{"compound": "CsTl(NO3)2", "space_group": "R3m", "system": "gap: HSE06, wavelength: 589, thickness: 500", "method": "r2SCAN with independent particles and HSE06's gap", "electronic permittivity by independent particles": 2.71}
{"compound": "ilmenite-type TiSnO3", "space_group": "R-3", "method": "r2SCAN with independent particles and HSE06's gap", "electronic permittivity by independent particles": 4.99, "spread of the onset of absorption between polarisations [eV]": 0.46, "limiting solar efficiency of a film 500 nm thick [%]": 6.8, "absorption coefficient at 589 nm [per μm]": 0.00}
{"compound": "Cd2(AsO4)F", "space_group": "C2/c", "method": "r2SCAN with independent particles and HSE06's gap", "electronic permittivity by independent particles": 3.08, "Abbe number": 39.1, "spread of the onset of absorption between polarisations [eV]": 0.23, "absorption coefficient at 589 nm [per μm]": 0.00}
{"compound": "LiBC", "space_group": "P63/mmc", "method": "r2SCAN+rVV10 with independent particles and HSE06's gap", "electronic permittivity by independent particles": 9.40, "spread of the onset of absorption between polarisations [eV]": 0.00, "limiting solar efficiency of a film 500 nm thick [%]": 18.7, "absorption coefficient at 589 nm [per μm]": 45.40}